First-principles data

## amorphous oxide of In and Zn in the atomic ratio 1:3, O atom (bonded to 1 In and 3 Zn; 3.35 Å from the defect) at interstitial H (charge +1; as a hydroxyl; nearest metals Zn at 2.4 Å, Zn at 2.5 Å, Zn at 2.7 Å, In at 2.8 Å and Zn at 3.0 Å)
LAK on r2SCAN geometries results
remark: such values missed their lab check; a learned potential made the glass
¹⁷O quadrupolar coupling constant C_Q: -1.31 MHz

## bare monoclinic HfO2(-111), C atom (in C3H7O; bonded to H, O and 2 C) of the adsorbed product of the step Ti(OiPr)4 → Ti(OiPr)3* + OiPr*, coverage 0.76 per nm²
r2SCAN+rVV10 results
remark: the product may have lower forms
d_C-H: 1.10 Å
d_C-O: 1.40 Å
r(C-C): 1.52 Å
Δz above the uppermost heavy atom of the adsorbate-free surface: 2.4 Å

## interstitial H near the interface of amorphous Al2O3 on monolayer MoS2, 5.7 Å into the amorphous Al2O3 from interface 2, bonded to 1 O at charge +1, bonded to 2 Al at charge -1
HISS results
remark: one site in one model; a metastable level in HSE06; the same calculation in HSE06 missed its lab check
energy separation from the monolayer MoS2 VBM up to the (0/-1) transition level: 0.44 eV

## O vacancy with added F near the interface of SiO2 on relaxed Si0.5Ge0.5(001), 0.0 Å deep in a-SiO2, measured from interface 1
HSE results
remark: one site in one model; not checked against measurements
E_b vs. free F atom (E_F = E_V of Si0.5Ge0.5, positive when bound): 4.17 eV
energy released on binding a free F atom with the Fermi level in the middle of the Si0.5Ge0.5 band gap: 3.71 eV

## hexagonal NbN [P-6m2], vacancy-assisted K migration, Nb-site substitutional–vacancy pair, vacancy also on the Nb site
r²SCAN results
remark: not checked against measurements; a structure wasn't relaxed in its final electronic state
solute–vacancy binding energy (positive = attractive): 0.82 eV

## reaction Ir(EtCp)(chd)* → Ir(chd)* + (EtCp)* on Ir(111) precovered with 7.4 O per nm², 1.61 nm² cell, chd: 1,3-cyclohexadiene
r2SCAN+rVV10//rev-vdW-DF2 results
remark: the same calculation in rev-vdW-DF2 missed its lab check on clean surfaces' barriers; includes a transfer of charge that depends on the cell, and is probably overstated; an adsorbed state may be short-lived; only an estimate, as no saddle converged
activation barrier relative to the adsorbed reactant: 0.52 eV

## AlH3(N(CH3)3) adsorbed on Al-terminated Al3Ti(110) precovered with 17.1 Al per nm², 1.4 nm² cell
rev-vdW-DF2 results
shortest aluminum-aluminum bond from adsorbate to surface: 2.71 Å
smallest bond length between H of the adsorbate and Al of the surface: 1.74 Å
Al–N bond length in the adsorbate: 2.09 Å
r_max(C–N), adsorbate-internal bonds: 1.49 Å
r_max(Al–H), adsorbate-internal bonds: 1.79 Å

## layered Ruddlesden-Popper perovskite Sr5Sn4O13, Cmc2_1 (No. 36) without stress, ideal Ruddlesden-Popper axes a ≤ b, one domain, 0 K, cell clamped
DFT-LDA results
remark: not checked against measurements
lowest principal static k-value: 14.2
median eigenvalue of the static permittivity tensor ε_s: 14.7
static relative permittivity ε_r (maximum principal value): 17.7